Simulation summary

formula  space group  case  functional  remark  surface energy [J/m2]
Ti3WNi2  P4/mmm  (110) surface, 8.7 Å film  r2SCAN meta-GGA  -  2.23
KLi2SbSe4(100) surface  I-42m, no. 121  3.5 Å thin film  r2SCAN meta-GGA  -  0.28
Na2AgAsS4  I-4  (100) surface, 7.0 Å film  r2SCAN meta-GGA  -  0.23
Mg3YCu3(0001) surface  P63/m, no. 176  4.4 Å thin film  HSE06 hybrid DFT  doubtful: it includes the strain energy of another functional's geometry  1.02
TiMnIrZn(110) surface  F-43m, no. 216  8.5 Å thin film  r2SCAN+rVV10  doubtful  2.10
RbCa2Cl5(100) surface  Immm, no. 71  8.4 Å thin film  BLYP+D3(BJ)  doubtful: it includes the strain energy of another functional's geometry  0.49
NbNiSi(001) surface  Pnma, no. 62  3.5 Å thin film  SG4  doubtful: it includes the strain energy of another functional's geometry  2.77
LuBiO3(11-20) surface  R3c, no. 161  5.9 Å thin film  PET-MAD-S 1.6+D3(BJ) (machine-learned potential)  -  0.96
TaW2Mo(010) surface  Immm, no. 71  4.5 Å thin film  vdW-DF3-opt1  doubtful: it includes the strain energy of another functional's geometry  3.26
ordered Ga0.2Al0.8N(001) surface  Immm, no. 71  21.7 Å thin film  r2SCAN meta-GGA  -  3.40
Co2Cu5(100) surface  C2/m, no. 12  12.3 Å thin film  optPBE-vdW  doubtful: it includes the strain energy of another functional's geometry  1.80
Zn2Al7(10-10) surface  P-31m, no. 162  12.7 Å thin film  HISS  doubtful: it includes the strain energy of another functional's geometry  1.00
Cu2GeSe3  Cmc21  (100) surface, 11.7 Å film  HSE06 hybrid DFT  -  0.17
Sc5In2Al  I4/mmm  (100) surface, 8.9 Å film  GGA-PBEsol  -  1.22
Sc2RhZn(110) surface  Fm-3m, no. 225  6.9 Å thin film  PET-MAD-S 1.6 (machine-learned potential)  -  1.46
K2PtSb2(010) surface  Cmcm, no. 63  14.5 Å thin film  r2SCAN meta-GGA  -  0.20
TaTiSi2(11-20) surface  R-3m, no. 166  3.6 Å thin film  BLYP  doubtful: it includes the strain energy of another functional's geometry  1.32
Fe2PtNi(100) surface  I-4m2, no. 119  7.3 Å thin film  PET-OMat-S (machine-learned potential)  -  2.21
TiW2AgAl5(010) surface  Fmm2, no. 42  13.5 Å thin film  SG4  doubtful: it includes the strain energy of another functional's geometry  1.95
Sc2Pt4AlSi(010) surface  Amm2, no. 38  5.3 Å thin film  HSE06 hybrid DFT  doubtful: it includes the strain energy of another functional's geometry  1.93
Au2Cu2Sn  P4/mbm  (100) surface, 13.8 Å film  DFT-LDA  doubtful: it includes the strain energy of another functional's geometry  1.21
Zr4RhGa(100) surface  I422, no. 97  16.6 Å thin film  DFT-LDA  doubtful: it includes the strain energy of another functional's geometry  2.20
HoAu2  I4/mmm  (100) surface, 3.7 Å film  PBEsol+SOC  -  1.38
Y3As2Bi  P-3m1  (10-10) surface, 10.7 Å film  SevenNet-0 (machine-learned potential)  -  1.32
CaAu3Zn3(11-20) surface  P63/m, no. 176  8.3 Å thin film  GGA-PBEsol  -  0.98
ordered HgSe0.2Te0.8(100) surface  I-4, no. 82  15.3 Å thin film  PET-OMAD-S (machine-learned potential)  -  0.25
Ag2Al(100) surface  C2/m, no. 12  14.8 Å thin film  PET-OMat-S (machine-learned potential)  -  0.87
Cd5SSe4  I-4  (100) surface, 19.1 Å film  GGA-PBEsol  -  0.63
Ti2InS(11-20) surface  R3m, no. 160  5.0 Å thin film  GGA-PBEsol  -  1.29
U2SbN2(11-20) surface  P-3m1, no. 164  7.6 Å thin film  MACE-MPA-0 (machine-learned potential)  -  1.06
ScAl2(10-10) surface  P63/mmc, no. 194  9.2 Å thin film  GGA-PBEsol  -  1.47
CoAl3(0001) surface  P63/mmc, no. 194  15.0 Å thin film  r2SCAN meta-GGA  -  1.72